the gas-phase dissociation Sb(vinyl)2 → Sb(vinyl) + C2H3 / r2SCAN-D4//ωB97X-D3(BJ) (remark: not checked against measurements) / ΔE_diss(0 K): 2.57 eV
gas-phase dissociation GeMe3(SiCl3) → GeMe3 + SiCl3 / PBE0-D3(BJ)//ωB97X-D3(BJ) (remark: not checked against measurements) / ΔE_diss(0 K): 3.28 eV
the gas-phase dissociation VCl3(NMe2) → VCl3 + NMe2 / r2SCAN-D4//ωB97X-D3(BJ) (remark: not checked against measurements) / ΔE_diss(0 K): 2.94 eV
the gas-phase dissociation ZrOCl2 → ZrOCl + Cl / PBE0-D3(BJ)//ωB97X-D3(BJ) (remark: not checked against measurements) / ΔE_diss(0 K): 5.00 eV